When C (Fd-3m, #227) (relaxed (111)[11-2] shear, constant hydrostatic P = 4 GPa, stress and strain measured from the pressurized state) is calculated with r²SCAN, the ε_⊥ (normal to the slip plane) at shear strain γ = 1.4% is 0.0 %, the ε_⊥ (normal to the slip plane) at shear strain γ = 3.5% is 0.1 %, the ε_⊥ (normal to the slip plane) at shear strain γ = 7% is 0.2 %, the ε_⊥ (normal to the slip plane) at shear strain γ = 10.5% is 0.4 %, the ε_⊥ (normal to the slip plane) at shear strain γ = 14% is 0.7 % and the ε_⊥ (normal to the slip plane) at shear strain γ = 17.5% is 1.1 %.